Relaxed structures from a DFT study of the gas-phase reaction Ru(dmbd)(CO)2 + Si(OH)(NH2)3 → RuH(OSi(NH2)3)(dmbd)(CO)2; second reactant: a molecular model of a silanol on nitride, surface modeled: silicon nitride, dmbd: 2,3-dimethylbutadiene

They can include metastable forms and fragments. Learned potentials proposed many of the starting structures.

A free molecule (8 C, 17 H, 3 N, 3 O, 1 Ru and 1 Si atoms, singlet), relaxed in ωB97X-D3(BJ):
33
pbc="F F F"
Ru 1.405 -0.721 0.52
C -2.329 1.024 -0.305
H -2.641 1.961 -0.777
H -2.725 0.096 -0.723
C -1.501 1.03 0.753
C -0.98 2.332 1.318
H -1.341 2.483 2.348
H -1.314 3.185 0.711
H 0.122 2.346 1.36
C -1.106 -0.241 1.427
C -0.238 -0.224 2.476
H 0.182 0.701 2.871
H -0.078 -1.123 3.074
C -1.832 -1.507 1.052
H -2.916 -1.378 1.2
H -1.631 -1.767 0.002
H -1.492 -2.346 1.676
C 2.555 0.157 1.688
O 3.294 0.719 2.365
C 1.652 -2.374 1.363
O 1.822 -3.403 1.834
H 2.676 -1.071 -0.319
N 1.922 -0.8 -3.151
H 2.127 -0.32 -4.01
H 2.56 -1.547 -2.937
Si 0.637 -0.396 -2.11
N 1.154 0.88 -0.921
H 2.001 1.367 -1.183
H 0.44 1.567 -0.709
N -0.546 0.319 -3.13
H -1.376 0.721 -2.723
H -0.767 -0.147 -3.998
O 0.262 -1.52 -1.043

A free molecule (8 C, 17 H, 3 N, 3 O, 1 Ru and 1 Si atoms, singlet), relaxed in ωB97X-D3(BJ):
33
pbc="F F F"
Ru 0.759 0.367 0.745
C -0.463 0.009 -1.335
H 0.203 0.442 -2.083
H -1.36 0.574 -1.072
C -0.359 -1.299 -0.948
C -1.477 -1.933 -0.152
H -2.081 -1.157 0.335
H -2.104 -2.533 -0.832
H -1.105 -2.606 0.633
C 0.711 -2.185 -1.51
C 0.844 -3.458 -1.107
H 1.612 -4.102 -1.546
H 0.213 -3.901 -0.335
C 1.594 -1.631 -2.604
H 0.993 -1.347 -3.482
H 2.332 -2.381 -2.921
H 2.145 -0.736 -2.28
C 1.08 -1.279 1.58
O 1.283 -2.257 2.136
C 2.47 0.404 0.034
O 3.544 0.486 -0.369
H 1.383 1.019 2.037
N -0.701 3.234 2.77
H -1.409 3.454 3.455
H 0.17 3.025 3.238
Si -1.167 2.217 1.463
N -2.639 2.827 0.847
H -2.943 3.779 0.966
H -3.388 2.199 0.605
N 0.209 2.419 0.288
H -0.073 2.597 -0.667
H 0.884 3.125 0.551
O -1.161 0.628 1.559
